## Ir2ZnSi in P4/mmm
r2SCAN meta-GGA results
ε2^inter(3 eV): 12
ε2^inter(5 eV): 7.3

## LaNb2N3 in Immm
r2SCAN meta-GGA results
lightness in the CIE L*a*b* color space: 74
a* value: 1
b*: 1
C* value in CIELAB color space: 2

## ZnMnIn4Se8 in P-4
r²SCAN+rVV10 results
mean Bader charge on zinc atoms: 0.81 e
mean Bader charge on manganese atoms: 1.11 e
mean Bader charge on indium atoms: 1.12 e
mean Bader charge on selenium atoms: -0.80 e

## Ba3InGa4 in No. 12
r2SCAN meta-GGA results
volume per atom: 31 Å3/atom

## Ag2Mn3O8 in No. 12
r²SCAN+U results
elastic stiffness C44: 55.4 GPa
elastic stiffness C55: 47.1 GPa
elastic stiffness C66: 25.2 GPa
elastic stiffness C15: -6.0 GPa
elastic stiffness C25: -9.1 GPa
elastic stiffness C35: -29.3 GPa

## FePd2Se2 in No. 72
r2SCAN meta-GGA results
magnetic moment per atom: 0.0 Bohr magnetons per atom

## TaPd8 in No. 139
r2SCAN meta-GGA results
ωp: 5.08 eV
rms electron group velocity at EF: 4.92 ×10⁵ m/s
product of electrical resistivity ρ and carrier mean free path λ: 11.2 ×10⁻¹⁶ Ω m²
ωp,min: 4.78 eV
max. plasma freq.: 5.22 eV
ρλ along the most favorable axis: 11.0 ×10⁻¹⁶ Ω m²

## TaNbWRu in F-43m
r2SCAN meta-GGA results
first-neighbor distance r(Nb–W): 2.76 Å
first-neighbor distance r(Ta–Ru): 2.76 Å
first-neighbor distance r(Ta–W): 2.76 Å